DFT results

HSE06 on r2SCAN geometries predicts that a Zn atom (bonded to 4 O; 3.80 Å from the defect) at interstitial H (charge -1; as a hydroxyl; nearest metals Zn at 2.3 Å, In at 2.4 Å, In at 2.7 Å, In at 2.8 Å and In at 3.0 Å) in amorphous In-Ga-Zn oxide (In:Ga:Zn = 3:1:2) (remark: such values missed their lab check; a learned potential made the glass; metals trap two of the electrons, and in HSE06 such forms are almost never as stable as charge +1; includes a lasting rearrangement of the glass) has a quadrupole coupling C_Q of ⁶⁷Zn of 23.4 MHz.
PBEsol on r2SCAN+rVV10 geometries predicts that a slab model of the orthorhombic Pca21 ZrO₂ (011) surface (free-standing, 12 cation layers) (P_s along c, 1 × (OH⁻ on the + face, H⁺ on the − face) adsorbed per cell of area 38 Å²) (remark: not checked against measurements; sensitive to the arrangement of H) has a vacuum level at the polarization's positive face minus that at its negative face of 1.08 eV.
transition-state theory on HSE06-D3(BJ)//r2SCAN+rVV10 gives the reaction Cl* + H* → HCl(g) (recombinative desorption) with one atom from each of two neighbouring top atoms that aren't dimerised (SiH-Cl and SiH-H) on otherwise H-terminated Si(001)-2×1 with +1.5% in-plane strain (lateral cell area of 2.44 nm²) (remark: r2SCAN+rVV10 missed its lab check on barriers; a lower path may exist) a log10 of the rate constant of crossing the barrier in s⁻¹ (400 °C) of -3.2, a log10 of the rate constant of crossing the barrier in s⁻¹ (600 °C) of 0.5, a log10 of the rate constant of crossing the barrier in s⁻¹ (800 °C) of 2.8 and a log10 of the rate constant of crossing the barrier in s⁻¹ (1000 °C) of 4.4.
ωB97M-V//ωB97X-D3(BJ) gives dissociative electron ionisation of an isolated NiOI molecule giving neutral NiO, I⁺ and 2 outgoing electrons (remark: not checked against measurements; includes a large, rough spin-orbit shift) a thermochemical threshold energy at 0 K of 12.59 eV.
RPBE on r2SCAN+rVV10 geometries gives a shorted capacitor of wurtzite Zn0.67Mg0.33O (0001) between Al(111) electrodes (8 cation planes thick, ordered alloy with zigzag chains of the rarer cation, fcc Al strained to fit the film, single domain) (remark: not checked against measurements; an electrode reconstructed; an interface reacted; carriers spilled into the film in r2SCAN+rVV10, so barriers and fields reflect a pinned band edge, not the interface) an out-of-plane electric field in the film (negative if it opposes the polarization) of -0.3 MV/cm.
r2SCAN+rVV10 predicts that vacancy-compensated Sb-doped Pca2₁ ZrO₂, Sb on 12.5% of cation sites and vacancies on 3.12% of O sites (σ = 0, single SQS configuration, Zr₂₈Sb₄O₆₂) has a mean static permittivity (at fixed strain) of 31.3, a static permittivity along the long axis a (at fixed strain) of 25.2, a static permittivity along b (at fixed strain) of 31.1 and a static permittivity along the polar axis c (at fixed strain) of 37.6.
r2SCAN-D4//ωB97X-D3(BJ) predicts that gaseous Mo(CO)5(CNMe) (name: pentacarbonyl(methyl isocyanide)molybdenum) (remark: not checked against measurements) has an adiabatic ionization energy of 7.76 eV.
PBE0-D3(BJ) predicts that the gas-phase reaction In(NHMe)3 → In(NHMe)2 + NHMe has a In-N distance to the leaving ligand in the reactant of 2.019 Å, a total Wiberg-Mayer bond order to the leaving ligand of 0.89, a relaxed force constant of the bond that breaks of 247 N/m, a Bader charge on the leaving ligand in the reactant of -0.53 e and an electronic dissociation energy to unrelaxed fragments of 268 kJ/mol.